r2SCAN+rVV10 gives Hf$_{0.5}$Zr$_{0.5}$O$_2$:Ge (Pca2₁, Ge on 6.25% of cation sites) (in-plane lattice fixed to the polar phase's (111) plane at +1% biaxial strain, most stable orientation of this phase, one Hf$_{15}$Zr$_{15}$Ge$_2$O$_{64}$ special quasirandom structure) an average Bader charge per Ge atom of 2.52 e, an average Bader charge per Hf atom of 2.73 e, an average Bader charge per Zr atom of 2.69 e and an average Bader charge per O atom of -1.35 e.
r2SCAN+rVV10 gives tetragonal HfO$_2$:Ge (P42/nmc, Ge at 18.8% of cations) (zero external stress, random alloy modelled by one Hf$_{26}$Ge$_6$O$_{64}$ SQS) (remark: the tetragonal cell is distorted, and is tetragonal only on average) an average Bader charge per Ge atom of 2.52 e, an average Bader charge per Hf atom of 2.73 e and an average Bader charge per O atom of -1.35 e.
r2SCAN+rVV10 predicts that monoclinic (P21/c) ZrO$_2$ with Ge on 12.5% of the cation sites, the dopants successively filling adjacent cation planes perpendicular to the polar phase's b axis (fully relaxed Zr$_{28}$Ge$_4$O$_{64}$ supercell) (remark: the monoclinic phase is strongly distorted) has an average Bader charge per Ge atom of 2.52 e, an average Bader charge per Zr atom of 2.69 e and an average Bader charge per O atom of -1.33 e.
r2SCAN+rVV10 gives monoclinic Hf$_{0.5}$Zr$_{0.5}$O$_2$, space group P21/c, with Ge on 6.25% and Ti on 6.25% of cation sites (zero external stress, random alloy modelled by one Hf$_{14}$Zr$_{14}$Ge$_2$Ti$_2$O$_{64}$ SQS) an average Bader charge per Ge atom of 2.51 e, an average Bader charge per Hf atom of 2.72 e, an average Bader charge per Zr atom of 2.68 e, an average Bader charge per Ti atom of 2.36 e and an average Bader charge per O atom of -1.33 e.
r2SCAN+rVV10 gives Ge:Hf$_{0.5}$Zr$_{0.5}$O$_2$ in the antipolar Pbca phase, 6.25 cation% Ge (zero external stress, random alloy modelled by one Hf$_{15}$Zr$_{15}$Ge$_2$O$_{64}$ SQS) an average Bader charge per Ge atom of 2.49 e, an average Bader charge per Hf atom of 2.73 e, an average Bader charge per Zr atom of 2.69 e and an average Bader charge per O atom of -1.35 e.
r2SCAN+rVV10 predicts that monoclinic P21/c ZrO$_2$ doped with 6.25% Ge on the cation sites (in-plane lattice fixed to the polar phase's (001) plane at -2% biaxial strain, most stable orientation of this phase, one Zr$_{30}$Ge$_2$O$_{64}$ special quasirandom structure) has an average Bader charge per Ge atom of 2.53 e, an average Bader charge per Zr atom of 2.68 e and an average Bader charge per O atom of -1.33 e.
r2SCAN+rVV10 gives tetragonal ZrO$_2$:Ge (P42/nmc, Ge at 12.5% of cations) (zero external stress, random alloy modelled by one Zr$_{28}$Ge$_4$O$_{64}$ SQS) (remark: the tetragonal cell is distorted, and is tetragonal only on average) an average Bader charge per Ge atom of 2.52 e, an average Bader charge per Zr atom of 2.69 e and an average Bader charge per O atom of -1.34 e.
r2SCAN+rVV10 predicts that Ge:Hf$_{0.25}$Zr$_{0.75}$O$_2$ in the antipolar Pbca phase, 6.25 cation% Ge (zero external stress, random alloy modelled by one Zr$_{23}$Hf$_7$Ge$_2$O$_{64}$ SQS) has an average Bader charge per Ge atom of 2.49 e, an average Bader charge per Zr atom of 2.69 e, an average Bader charge per Hf atom of 2.73 e and an average Bader charge per O atom of -1.34 e.